Calculated properties

Compound; Symmetry; System; Theory; Median mean free path (MFP) of heat-conducting phonons [nm]; Median group speed of heat-conducting phonon modes [km s⁻¹]; Median lifetime of heat-carrying phonons [ps]
Ca3GaNa3P4; P63mc; at 300 K; r2SCAN; 30; 3.0; 9.7